First-principles data

| Compound | System | Functional | Remark | Core-level N 1s binding energy (from the vacuum level of the adsorbate-free surface, calibrated to one measured line) [eV] |
|---|---|---|---|---|
| hydroxylated m-HfO2(001) slab with 7.6 bridge-bonded OH per nm² of surface | N atom (in C8H25N4Sn; bonded to 2 C and Sn; accepting an H bond from O) of reacted Sn(NMe2)4 (turned into C8H25N4Sn (with H from the slab, on Hf and O)), coverage 0.95 per nm² | HSE06 ΔSCF on r2SCAN+rVV10 geometries | its lab check passed, but had no case like this; other products may be lower | 403.40 |